Calculated properties

[HSEsol] C4H20B4Cl2N2O6 [P-1], at 0.5 GPa: calculated direct gap Eg,dir = 5.346 eV
[HSE] KTlO [C2/m], -3.6% axial strain in the [010] direction: calculated energy gap = 1.80 eV
[GGA-PBEsol] Mg10SeSTe8 [C222]: me* = 0.20 m₀
[GGA-PBEsol] RbTl2TaSe4 [I-42m] (remark: without LO-TO splitting): highest optical phonon frequency at Γ = 272 cm⁻¹
[AM05] LiMgPtPb [F-43m]: near-Fermi-level density of states (DOS, window half-width ≈ 0.2 eV) = 0.264 states/eV per atom, avg. Fermi velocity vF = 9.666 10⁵ m/s
[r²SCAN+D3(BJ)-ATM] Ti2W3O12 [Pbcn]: net spin moment = 0.12 Bohr magnetons per atom
[HSE] Ti3Co7 [C2/m], under an applied pressure of 10 GPa: calculated energy gap = 0.00 eV
[HSE] AgCdF3 [Pm-3m] (remark: doubtful: it includes the strain energy of another functional's geometry): formation energy = -1.69 eV per atom
[PBEsol+D3(BJ)] RbKCdO2 [I4mm], under biaxial strain of -3% in the (001) plane: me* = 0.67 m₀
[GGA-PBEsol] InAlPSb [P21/m], -2% biaxial strain in the (001) plane: atomic volume = 21.4 Å^3/atom
[TM] Ti3HfC4 [Cmmm], under biaxial strain of -2% in the (001) plane: atomic volume = 10.4 Å^3/atom
[r²SCAN] Sc3RuIr2Al3 [P-62m]: formation energy = -0.89 eV per atom
[r²SCAN] HgSnBi2 [P4/mmm]: atomic volume = 30.9 Å^3/atom
[v2-sregTM] Ga2Mg5Bi [I4/mmm], +1.6% biaxial strain in (001), no Poisson relaxation: calculated energy gap = 0.00 eV
[HSE] Rb2HfCl4Br2 [C2/m]: mean distance d_avg of the 12 nearest atoms from the Rb site = 3.733 Å
[PET-OMat-S (machine-learned potential)] Sn4P5N3 [R3]: atomic volume = 17.7 Å^3/atom